{"compound": "Hf4ZrC2N3", "space_group": "I4mm", "method": "SG4", "mean density of states in a window of roughly ±0.4 eV centred on EF [states/eV per atom]": 0.254}